First-principles data

We ran DFT-r2SCAN on Sc₄V₂Ge₃C₃ (C2/c) and found that its density of states at the Fermi energy is 0.44 per eV per atom.
When Ca₂Ni₆BP (R3̄m) is calculated with DFT-r2SCAN, the density of states at the Fermi energy is 0.60 per eV per atom.
When Lu2Zn17 (P63/mmc) is calculated with DFT-r2SCAN, the density of states at the Fermi energy is 0.24 per eV per atom.
When Fe₂IrPt (P4/mmm) is calculated with DFT-r2SCAN, the density of states at the Fermi energy is 0.52 per eV per atom.
We ran DFT-r2SCAN on LaZrNi10 (Pmmm) and found that its density of states at the Fermi energy is 0.71 per eV per atom.
We ran DFT-r2SCAN on Ga₃Ge (Pm3̄m) and found that its density of states at the Fermi energy is 0.37 per eV per atom.
We ran DFT-r2SCAN on TmTi₂Ga₄ (I4/mmm) and found that its density of states at the Fermi energy is 0.50 per eV per atom.
We ran DFT-r2SCAN on CaFe₂Al₉ (P6/mmm) and found that its density of states at the Fermi energy is 0.13 per eV per atom.
When Sc₂Au₄ZnSn (R3̄m) is calculated with DFT-r2SCAN, the density of states at the Fermi energy is 0.44 per eV per atom.
We ran DFT-r2SCAN on TlCoPaS₃ (Cmcm) and found that its density of states at the Fermi energy is 0.24 per eV per atom.
We ran r²SCAN+rVV10 on GdSb (Fm-3m) and found that its density of states at the Fermi energy is 0.12 per eV per atom.
When MgHfPt6 (P4/mmm) is calculated with DFT-r2SCAN, the density of states at the Fermi energy is 0.67 per eV per atom.